DFT results

Q: What does r²SCAN give for Cl_{O}–V_{Cu} in cuprite Cu₂O (defect charge of 0) (remark: such values missed their lab check, which had only other elements)?
A: The initial-state Cu 2p core-level binding-energy shift relative to the perfect crystal, averaged over 3 atoms 2.5 Å from the defect center is 0.22 eV, the initial-state Cu 2p core-level binding-energy shift relative to the perfect crystal, averaged over 6 atoms 3.2 Å from the defect center is -0.08 eV, the initial-state Cu 2p core-level binding-energy shift relative to the perfect crystal, averaged over 2 atoms 3.4 Å from the defect center is -0.16 eV, the Cu 2p E_B(defective) − E_B(pristine) in the initial-state picture for an atom 3.5 Å from the defect centre is -0.14 eV and the initial-state Cu 2p core-level binding-energy shift relative to the perfect crystal, averaged over 3 atoms 4.6 Å from the defect center is 0.17 eV.